Computed values

Compound, System, Theory, Remark, Result
a-HfSiO₄, "reaction Si-O + HCl → Si-Cl + H-O of one molecule with one Si-O bond, attack on Si with 4 O ligands, at one bond of length 1.61 Å selected for a low TS, leaving O attached to 1 Si and 1 Hf at 109° relative to the bond", PBE0-D3(BJ) on r²SCAN+rVV10 geometries, a learned potential made the glass, calculated gap of the cell at Γ (before the molecule comes) 6.72 eV
sinoite (Si₂N₂O), "phosphorus replacing silicon next to boron replacing silicon (PSi–BSi), charge +1, spin 1/2, about C1 symmetry, nucleus: N with 1 B at 1.66 Å and 2 Si at 1.81 to 1.82 Å, with the most spin", hybrid DFT (HSE06), not fully relaxed, isotropic ¹⁴N hyperfine coupling a 31.6 MHz; axial ¹⁴N hyperfine coupling b (A∥ = a + 2b) 38.6 MHz; quadrupole coupling eQVzz/h of ¹⁴N 3.91 MHz; field-gradient asymmetry η 0.14; net spin on the atom (in its Voronoi cell) 0.808 electrons; net s spin on the atom (in its PAW sphere) 0.021 electrons